Computed values

tetragonal Al₂InYN₄ in I4̄ / r2SCAN (remark: without LO-TO splitting) / highest zone-center phonon: 692 cm-1
trigonal InNbHfC in P3̄m1 / SevenNet-l3i5 (machine-learned potential) (remark: without LO-TO splitting) / highest zone-center phonon: 542 cm-1
rhombohedral CrTa₄ in R3̄m / PBEsol (remark: without LO-TO splitting) / highest zone-center phonon: 218 cm-1
trigonal AlSiCN in P3m1 / r2SCAN (remark: without LO-TO splitting) / highest zone-center phonon: 802 cm-1
cubic TiWTa₂ in Fm3̄m, on the lattice of Ta2WCu / LDA (remark: without LO-TO splitting) / highest zone-center phonon: 248 cm-1
Zn6SeTe5 in Pmm2 / r2SCAN (remark: without LO-TO splitting) / highest zone-center phonon: 211 cm-1
beta-C₂H₂O₄, at 3 GPa / rVV10 (remark: without LO-TO splitting) / highest zone-center phonon: 2722 cm-1
tetragonal TaSi in I4₁md / r2SCAN (remark: without LO-TO splitting) / highest zone-center phonon: 385 cm-1
monoclinic GaIn₃P₃As in Pm / PET-MAD-S 1.6 (machine-learned potential) (remark: without LO-TO splitting) / highest zone-center phonon: 341 cm-1
LuCuCd in P63/mmc / HISS (remark: without LO-TO splitting) / highest zone-center phonon: 173 cm-1
trigonal Ga₆P₂AsSb₃ in P3m1 / GAM (remark: without LO-TO splitting) / highest zone-center phonon: 344 cm-1
tetragonal GaZnIr₂ in P4/mmm / r2SCAN (remark: without LO-TO splitting) / highest zone-center phonon: 250 cm-1